Simulation summary

| compound | symmetry | system | theory | remark | result |
|---|---|---|---|---|---|
| Ga6Se3Te2S | - | neutral Se vacancy (site 2 of 2) in a sheet, 36-atom cell | DFT-PBEsol | - | height between the outermost atoms 5.005 Å; mean outward shift of the defect site's first shell of neighbours -0.262 Å; largest shift of a host atom 0.314 Å |
| brucite-type H2FeO2 | - | two-dimensional crystal, 1 ML | rev-vdW-DF2 | - | height between the outermost atoms 4.171 Å; lattice constant a 3.111 Å |
| SbVSe4 | P2/m | sheet, 2 layers | PBE+D3(BJ) | - | height between the outermost atoms 8.819 Å; mean spacing of the layers 5.688 Å |
| Nb1 Se2 | - | As atom occupying a Se lattice site in a sheet, 4.17% As-doped, at an in-plane biaxial strain of -0.75% | DFT (LDA) | - | height between the outermost atoms 3.481 Å; mean distance from the doped site to its 3 nearest neighbours 2.580 Å; change in area per atom 0.000 % |
| S2 W1 | - | neutral S antisite on the W site in a sheet, 36 atoms/cell | DFT-PBE | - | height between the outermost atoms 3.169 Å; mean outward shift of the defect site's first shell of neighbours 0.064 Å; largest shift of a host atom 0.107 Å |
| Hf1 S1 Se1 | - | neutral Se antisite on the S site (site 1 of 3) in a sheet, 27 atoms/cell | DFT (LDA) | - | height between the outermost atoms 3.203 Å; mean outward shift of the defect site's first shell of neighbours 0.015 Å; largest shift of a host atom 0.021 Å |
| InGaSeTe | - | neutral In vacancy in a sheet, 36-atom cell | DFT-PBEsol | - | height between the outermost atoms 5.364 Å; mean outward shift of the defect site's first shell of neighbours -0.832 Å; largest shift of a host atom 1.284 Å |
| Bi1 F1 Sr1 Te2 | - | two-dimensional crystal | DFT-PBEsol | doubtful: the k-mesh, or the interpolation on it, may be too coarse | height between the outermost atoms 12.31 Å |
| Cl1 O1 V1 | - | S atom occupying a Cl lattice site in a sheet, x_S = 25% | DFT-PBEsol | - | height between the outermost atoms 5.114 Å; mean distance from the doped site to its 2 nearest neighbours 2.201 Å; change in area per atom -2.782 % |
| Mo4 S1 Se1 Te6 | - | neutral Te monovacancy (site 3 of 6) in a sheet, 24 atoms/cell | DFT-PBEsol | - | height between the outermost atoms 10.71 Å; mean outward shift of the defect site's first shell of neighbours -0.016 Å; largest shift of a host atom 0.230 Å |
| MgAl2H8 | P-3m1 | sheet, 2 layers | r2SCAN+D3(BJ) | - | height between the outermost atoms 12.48 Å |
| Al2 Cu1 S4 | - | neutral Cu monovacancy in a sheet, 28 atoms/cell | DFT-PBEsol | doubtful: a reported test of magnetic order or of stability may not show what is said of it | height between the outermost atoms 10.20 Å; mean outward shift of the defect site's first shell of neighbours 0.734 Å; largest shift of a host atom 2.477 Å |
| Bi2 Te3 | - | Zn atom occupying a Bi lattice site in a sheet, x_Zn = 12.5% | DFT (r2SCAN) | - | height between the outermost atoms 7.622 Å; mean distance from the doped site to its 6 nearest neighbours 3.327 Å; change in area per atom -2.028 % |
| S2 Zr1 | - | neutral Zr monovacancy in a sheet, 36 atoms/cell | DFT (LDA) | - | height between the outermost atoms 3.937 Å; mean outward shift of the defect site's first shell of neighbours -0.305 Å; largest shift of a host atom 0.780 Å |
| Mo1 S4 W1 | - | Ga atom occupying a W lattice site in a sheet, x_Ga = 25% | DFT-PBEsol | - | height between the outermost atoms 3.151 Å; mean distance from the doped site to its 6 nearest neighbours 2.466 Å; change in area per atom 2.711 % |
| Ge2SSe | - | neutral Se vacancy in a sheet, 32-atom cell | DFT-PBEsol | - | height between the outermost atoms 2.538 Å; mean outward shift of the defect site's first shell of neighbours -0.416 Å; largest shift of a host atom 0.621 Å |
| Se2 Ti1 | - | Bi atom occupying a Ti lattice site in a sheet, x_Bi = 8.33% | DFT-PBEsol | - | height between the outermost atoms 3.208 Å; mean distance from the doped site to its 6 nearest neighbours 2.827 Å; change in area per atom 4.086 % |
| Cr1 Si1 Te3 | - | neutral Si antisite on the Cr site in a sheet, 30 atoms/cell | DFT (r2SCAN) | - | height between the outermost atoms 3.494 Å; mean outward shift of the defect site's first shell of neighbours 0.047 Å; largest shift of a host atom 0.050 Å |
| Ga1 Te1 | - | neutral Te monovacancy in a sheet, +2.4% in-plane biaxial strain, 36-atom supercell | DFT-PBE | - | height between the outermost atoms 5.156 Å; mean outward shift of the defect site's first shell of neighbours -0.207 Å; largest shift of a host atom 0.249 Å |
| Bi1 Sb1 Sn1 Te4 | - | neutral Sn monovacancy in a sheet, 28 atoms/cell | DFT-PBE | - | height between the outermost atoms 11.07 Å; mean outward shift of the defect site's first shell of neighbours -0.095 Å; largest shift of a host atom 0.378 Å |
| Ge1 Sb2 Se2 Te2 | - | neutral Ge monovacancy in a sheet, 28 atoms/cell | rVV10 | - | height between the outermost atoms 10.96 Å; mean outward shift of the defect site's first shell of neighbours -0.115 Å; largest shift of a host atom 1.027 Å |
| LaTe3 | - | neutral Te vacancy (4-fold site) in a sheet, 32-atom cell | DFT-PBEsol | - | height between the outermost atoms 7.738 Å; mean outward shift of the defect site's first shell of neighbours 0.261 Å; largest shift of a host atom 0.365 Å |
| VS2 | - | neutral S-on-V antisite in a sheet, 36-atom cell | DFT-PBEsol | - | height between the outermost atoms 3.033 Å; mean outward shift of the defect site's first shell of neighbours -0.106 Å; largest shift of a host atom 0.173 Å |
| Ge1 Sb2 Te4 | - | Br atom occupying a Te lattice site (3-fold site) in a sheet, x_Br = 6.25% | DFT-PBEsol | - | height between the outermost atoms 10.65 Å; mean distance from the doped site to its 3 nearest neighbours 3.027 Å; change in area per atom 1.268 % |